MACE-MPA-0 (machine-learned potential) predicts that YAuOSe [No. 67] has a VRH shear modulus G of 31.24 GPa, a polycrystalline Young's modulus (Hill) of 80.95 GPa, a Poisson's ratio from the Hill-averaged bulk and shear moduli of 0.296, a longitudinal acoustic velocity (polycrystalline average) of 3.614 km/s, an aggregate shear-wave velocity V_S of 1.947 km/s and a Debye temperature from elastic constants of 241.7 K.

PET-MAD-S 1.6 (machine-learned potential) predicts that MgCd5S4Te2 [No. 1] has a VRH shear modulus G of 15.58 GPa, a polycrystalline Young's modulus (Hill) of 42.39 GPa, a Poisson's ratio from the Hill-averaged bulk and shear moduli of 0.361, a longitudinal acoustic velocity (polycrystalline average) of 3.852 km/s, an aggregate shear-wave velocity V_S of 1.798 km/s and a Debye temperature from elastic constants of 198.8 K.

DFT (PBEsol) predicts that Cs2VMnF6 [No. 225] has a VRH shear modulus G of 31.14 GPa, a polycrystalline Young's modulus (Hill) of 81.83 GPa, an elastic stiffness coefficient c11 of 114.5 GPa, an elastic stiffness coefficient c12 of 52.66 GPa, an elastic stiffness coefficient c44 of 31.28 GPa and a maximum atom-resolved spin moment of 4.382 Bohr magnetons.

PET-OMat-S (machine-learned potential) gives Z phase (TaCrN) a VRH shear modulus G of 161.6 GPa, a polycrystalline Young's modulus (Hill) of 411.6 GPa, an elastic stiffness coefficient c11 of 542.2 GPa, an elastic stiffness coefficient c12 of 283.9 GPa, an elastic stiffness coefficient c13 of 148.1 GPa and an elastic stiffness coefficient c33 of 508.8 GPa.

PET-OMAD-S (machine-learned potential) gives Cs2HgSiSe4 [No. 82] a VRH shear modulus G of 6.71 GPa, a polycrystalline Young's modulus (Hill) of 18.29 GPa, an elastic stiffness coefficient c11 of 41.79 GPa, an elastic stiffness coefficient c12 of 28.09 GPa, an elastic stiffness coefficient c13 of 14.41 GPa and an elastic stiffness coefficient c33 of 22.49 GPa.

PET-MAD-S 1.6 (machine-learned potential) predicts that In6PSb2As3 [C2] has a VRH shear modulus G of 23.61 GPa, a polycrystalline Young's modulus (Hill) of 61.58 GPa, a highest Γ-point phonon frequency of the simulation cell of 286.8 cm^-1, an energy of mixing ΔE_mix (reference states: In6PAs5 and In6PSb5, both in space group C222) of 14.47 meV/atom, a Poisson's ratio from the Hill-averaged bulk and shear moduli of 0.304 and a Vickers hardness H_V from an empirical formula of 3.566 GPa.

DFT (PBEsol) gives Li3SbSeS3 [Cm] a VRH shear modulus G of 11.35 GPa, a polycrystalline Young's modulus (Hill) of 30.20 GPa, a highest Γ-point phonon frequency of the simulation cell of 398.1 cm^-1, an energy of mixing ΔE_mix (reference states: Li3SbS4 and Li3SbSe4, both in space group I-42m) of 0.840 meV/atom, a Poisson's ratio from the Hill-averaged bulk and shear moduli of 0.331 and a longitudinal acoustic velocity (polycrystalline average) of 3.880 km/s.

r2SCAN meta-GGA gives BaCaSe2 [R-3m] a VRH shear modulus G of 27.12 GPa, a polycrystalline Young's modulus (Hill) of 67.59 GPa, an elastic stiffness coefficient c11 of 76.24 GPa, an elastic stiffness coefficient c12 of 24.70 GPa and an elastic stiffness coefficient c13 of 30.50 GPa.

PET-OMAD-S (machine-learned potential) predicts that Pb3HgTe4 [No. 12] has a VRH shear modulus G of 9.38 GPa, a polycrystalline Young's modulus (Hill) of 26.23 GPa, a Poisson's ratio from the Hill-averaged bulk and shear moduli of 0.398, a longitudinal acoustic velocity (polycrystalline average) of 2.524 km/s, an aggregate shear-wave velocity V_S of 1.037 km/s and a Debye temperature from elastic constants of 110.4 K.

PET-OMat-S (machine-learned potential) predicts that KLi2BP2 [No. 139] has a VRH shear modulus G of 10.44 GPa, a polycrystalline Young's modulus (Hill) of 27.98 GPa, an elastic stiffness coefficient c11 of 51.93 GPa, an elastic stiffness coefficient c12 of 9.70 GPa, an elastic stiffness coefficient c13 of 20.11 GPa and an elastic stiffness coefficient c33 of 62.35 GPa.

MACE-MPA-0 (machine-learned potential) gives CaLaIrCu [No. 38] a VRH shear modulus G of 24.75 GPa, a polycrystalline Young's modulus (Hill) of 64.80 GPa, a Poisson's ratio from the Hill-averaged bulk and shear moduli of 0.309, a longitudinal acoustic velocity (polycrystalline average) of 3.436 km/s, an aggregate shear-wave velocity V_S of 1.806 km/s and a Debye temperature from elastic constants of 209.1 K.

PET-MAD-S 1.6 (machine-learned potential) gives PtRh2 [No. 139] a VRH shear modulus G of 123.2 GPa, a polycrystalline Young's modulus (Hill) of 315.9 GPa, an elastic stiffness coefficient c11 of 409.8 GPa, an elastic stiffness coefficient c12 of 135.8 GPa, an elastic stiffness coefficient c13 of 179.1 GPa and an elastic stiffness coefficient c33 of 367.0 GPa.